Formula  Space group  Case  Functional  Remark  Result
NiRhAl2  No. 160  fixed NiAgAl2 cell  GGA-PBEsol  -  density of states within about 0.2 eV of the Fermi level 0.694 states/eV per atom; mean Fermi velocity 3.797 10⁵ m/s
Zr2Nb2VN5  No. 156  -  PBEsol+DMFT  -  largest lasting moment of a d shell in the paramagnet 0.113 μB; largest instantaneous moment of a d shell 1.694 μB; mass enhancement of the quasiparticles 1.065
HfRuVN3  No. 44  -  TM  doubtful: a missing or small moment may come from starting with too little spin, or none  volume 11 Å³/atom
RbAgS  No. 129  -  r²SCAN  -  density 4.871 g/cm³; mean distance to the nearest neighbour 2.924 Å; lattice constant a 4.452 Å; lattice constant c 7.754 Å; mean distance from the Rb site to its 13 nearest neighbours 3.589 Å
TiNb3B4  Pmm2  -  GGA-PBEsol  -  resistivity at 300 K 14 μΩ cm
ordered PdTe0.75Se1.25  No. 156  -  GGA-PBEsol  -  volume 21 Å³/atom
PdTaNbS4Se2  No. 8  -  rVV10  -  density of states within about 0.4 eV of the Fermi level 0.178 states/eV per atom; highest zone-centre vibration of the computed cell 358.1 cm⁻¹; energy of mixing from PdTa2S4Se2 and PdNb2S4Se2 in the C2/m structure -0.190 meV/atom
ordered Hg0.75Zn0.25Te  No. 6  -  GGA-PBEsol  -  volume 33 Å³/atom
Ta2WCo  No. 225  -  AM05  without LO-TO splitting  highest zone-center phonon 203 cm-1
CrB-type VB  No. 63  +2.4% (100) biaxial strain, out-of-plane dimension fixed  HSE  without LO-TO splitting  highest zone-center phonon 716 cm-1
CClF3  Cmc21  at 6 GPa  r²SCAN+D3(BJ)  -  volume 12 Å³/atom
Ta2Nb2NiPd  No. 99  -  r²SCAN  -  volume 16 Å³/atom
TiZr2Se3S3  P1  -  HSE06+D3(BJ)  -  theoretical band gap 0.6 eV
Ag2InBS4  No. 82  (001) biaxial strain, ε = +3%  r²SCAN+D3(BJ)  without LO-TO splitting  highest zone-center phonon 602 cm-1
Zr4RuCu  Cmmm  -1% biaxial strain in the (100) plane  HSE  -  volume 19 Å³/atom
PbCd3TeSSe2  Cm  on the lattice of PbZn3TeSSe2  GGA-PBEsol  doubtful: a control may not isolate what it is meant to, or may not be quite as described  mean electronic relative permittivity 10.61